First-principles data

formula; system; method; remark; binding energy E_b of the molybdenum 3d5/2 level with respect to the Fermi energy after calibration to one experimental line [eV]; molybdenum 3d5/2 core-electron binding energy shift (ΔCEBE) from the same level in the substrate [eV]
clean Mo(110); "surface Mo atom (bonded to 10 Mo, and to Mo and Cl of the adsorbate; level with the adsorbate-free surface's top heavy atom; one of 3 alike) beside the adsorbed product of the step MoCl4* → MoCl3* + Cl* (earlier: MoCl5 dissociates at its bond to Cl), 0.89 nm⁻² coverage"; RPBE ΔSCF on r2SCAN+rVV10 geometries; "its lab check passed, but had no case like this; the product may have lower forms"; 227.76; -0.14